1. TaRu3 (I4/mmm, #139): DFT-r2SCAN reflectance (450 nm) 62 %, reflectance (550 nm) 63 %, reflectance (633 nm) 63 %, reflectance (650 nm) 64 %
2. Ba2Ag3ZnAl4 (P-4m2, #115): DFT-r2SCAN reflectance (450 nm) 48 %, reflectance (550 nm) 66 %, reflectance (633 nm) 66 %, reflectance (650 nm) 66 %
3. V12RhGe3 (Pmmm): DFT-r2SCAN reflectance (450 nm) 58 %, reflectance (550 nm) 63 %, reflectance (633 nm) 64 %, reflectance (650 nm) 65 %
4. WFe2Pt (P4/mmm): DFT-r2SCAN reflectance (450 nm) 58 %, reflectance (550 nm) 58 %, reflectance (633 nm) 62 %, reflectance (650 nm) 63 %
5. VW6Mo (Cmmm): DFT-r2SCAN reflectance (450 nm) 53 %, reflectance (550 nm) 55 %, reflectance (633 nm) 58 %, reflectance (650 nm) 58 %
6. Cu3AsSe2S2 (Fmm2, #42): DFT-r2SCAN reflectance (450 nm) 36 %, reflectance (550 nm) 32 %, reflectance (633 nm) 31 %, reflectance (650 nm) 31 %
7. SrTeSe2 (Pm, #6): r²SCAN+rVV10 reflectance (450 nm) 38 %, reflectance (550 nm) 36 %, reflectance (633 nm) 37 %, reflectance (650 nm) 38 %
8. LaRhSb2 (P4/nmm, #129): r²SCAN+rVV10 reflectance (450 nm) 46 %, reflectance (550 nm) 46 %, reflectance (633 nm) 52 %, reflectance (650 nm) 52 %